Calculated properties

[DD-RSH-CAM] beta-vanadium pentoxide, oxygen vacancy, 2e site (0.68, 0.25, 0.0) (remark: further charges may be stable): transition level ε(+1/+2) measured from the VBM = 1.28 eV
[HSE06] Mg8B5N10I (space group Imma), C on N's site, site 16j at 0.14 0.12 0.1: transition level ε(0/+1) measured from the VBM = 0.51 eV, transition level ε(0/+1) measured down from the CBM = 3.43 eV
[r²SCAN] amorphous O45.45Hf18.18Si18.18N18.18, selenium incorporated on the oxygen site, site-to-site average (remark: the same calculation in HSE06 failed its lab check in oxides; a learned potential made the glass): transition level ε(+1/+2) measured from the VBM = 0.79 eV, transition level ε(0/+1) measured from the VBM = 0.40 eV, transition level ε(-1/0) measured from the VBM = 3.17 eV, transition level ε(0/+2) measured from the VBM = 0.59 eV
[DD-RSH-CAM] LiCa2C3H (space group P4/mbm, tetragonal), carbon vacancy, Wyckoff 2d, x = 0, y = 0.5, z = 0: transition level ε(+1/+2) measured from the VBM = 1.15 eV, transition level ε(+1/+2) measured down from the CBM = 1.18 eV, transition level ε(0/+1) measured from the VBM = 1.36 eV, transition level ε(0/+1) measured down from the CBM = 0.97 eV, transition level ε(-1/0) measured from the VBM = 1.80 eV, transition level ε(-1/0) measured down from the CBM = 0.53 eV
[DD-RSH-CAM] RuPSe (space group P21/c, monoclinic), hydrogen interstitial defect: transition level ε(0/+1) measured from the VBM = 0.47 eV, transition level ε(0/+1) measured down from the CBM = 0.16 eV, transition level ε(-1/0) measured from the VBM = 0.50 eV, transition level ε(-1/0) measured down from the CBM = 0.13 eV
[HSE06] KAgHfTe2Se (space group P21/m), Nb on Hf's site: transition level ε(-1/0) measured from the VBM = 0.50 eV, transition level ε(-1/0) measured down from the CBM = 0.12 eV
[HSE06] NbRuSb half-Heusler, niobium vacancy: transition level ε(-2/+1) measured from the VBM = 0.61 eV, transition level ε(-2/+1) measured down from the CBM = 0.41 eV, transition level ε(-3/-2) measured from the VBM = 0.74 eV, transition level ε(-3/-2) measured down from the CBM = 0.28 eV
[r2SCAN with HSE06 band edges] Rb2Na3ReO6 (space group C2/m, monoclinic), interstitial rubidium (remark: further charges may be stable): transition level ε(0/+1) measured from the VBM = 2.54 eV, transition level ε(0/+1) measured down from the CBM = 1.00 eV
[r2SCAN with HSE06 band edges] baddeleyite (zirconia), platinum incorporated on the zirconium sublattice: transition level ε(+1/+2) measured from the VBM = 0.41 eV, transition level ε(+1/+2) measured down from the CBM = 4.80 eV, transition level ε(0/+1) measured from the VBM = 1.07 eV, transition level ε(0/+1) measured down from the CBM = 4.14 eV
[r2SCAN+rVV10 with HSE06 band edges] bismuthinite (bismuth sulfide) (space group Pnma, orthorhombic), chlorine incorporated on the sulfur sublattice, 4c site (0.21, 0.25, 0.31) (remark: further charges may be stable): transition level ε(-1/+1) measured from the VBM = 1.90 eV, transition level ε(-1/+1) measured down from the CBM = 0.08 eV
[HSE06] black phosphorus (P), copper interstitial defect (remark: further charges may be stable): transition level ε(0/+1) measured from the VBM = 0.51 eV
[r2SCAN with HSE06 band edges] Sr2(NO3)(OH)3 (space group P-62m, hexagonal), hydrogen vacancy: transition level ε(0/+1) measured from the VBM = 1.05 eV, transition level ε(0/+1) measured down from the CBM = 3.70 eV, transition level ε(-1/0) measured from the VBM = 2.97 eV, transition level ε(-1/0) measured down from the CBM = 1.77 eV
[HSE06] 4H-germanium, hydrogen interstitial defect: transition level ε(-1/+1) measured from the VBM = 0.27 eV, transition level ε(-1/+1) measured down from the CBM = 0.30 eV
[PBE0] rhombohedral perovskite lanthanum aluminate, magnesium incorporated on the aluminum sublattice adjacent to magnesium incorporated on the aluminum sublattice (remark: the host may rearrange around Mg_Al–Mg_Al(+2); the host may rearrange around Mg_Al–Mg_Al(+1); a level of Mg_Al–Mg_Al may be missing): transition level ε(+1/+2) measured from the VBM = 0.55 eV
[HSE06] RhSbS3 (space group Pnma, orthorhombic), hydrogen interstitial defect (remark: further charges may be stable): transition level ε(-1/+1) measured from the VBM = 1.13 eV, transition level ε(-1/+1) measured down from the CBM = 0.11 eV
[HSE06] CuHg2BS4 (space group I-4, tetragonal), boron vacancy (remark: further charges may be stable): transition level ε(+1/+3) measured from the VBM = 0.07 eV, transition level ε(+1/+3) measured down from the CBM = 1.19 eV, transition level ε(-1/+1) measured from the VBM = 0.54 eV, transition level ε(-1/+1) measured down from the CBM = 0.72 eV, transition level ε(-3/-1) measured from the VBM = 0.89 eV, transition level ε(-3/-1) measured down from the CBM = 0.36 eV